Calculated properties

Formula & Symmetry & Case & Theory & Remark & Result \\
\hline
La2Li3AlGe4 & P-4m2, No. 115 & at the lattice parameters of La2Li3AlSn4 & r2SCAN & - & density of electronic states g(E) within roughly 0.2 eV on either side of the Fermi level 0.117 states/eV per atom \\
NiCo6Ag & P4/mmm & at 6 GPa & HSE06 & doubtful: the cell isn't fully relaxed & density of electronic states g(E) within roughly 0.2 eV on either side of the Fermi level 0.280 states/eV per atom; spin polarization around the Fermi energy -36.55 %; largest on-site spin moment 2.123 Bohr magnetons \\